Within r²SCAN+rVV10, the ligand transfer O* + MoF6 → O-MoF5* + F*, which hands F to a top Hf atom (originally bonded to 6 O) on pristine monoclinic HfO₂(-111) (1.31 nm² cell) is found to have a F-Hf separation at the saddle point (bond formed in the reaction) of 2.01 Å, a Mo-O separation at the saddle point (bond formed in the reaction) of 1.75 Å, a r(Mo-F) at the TS, bond broken of 2.55 Å and a lower bound for the TS imaginary mode (magnitude) of 76 1/cm.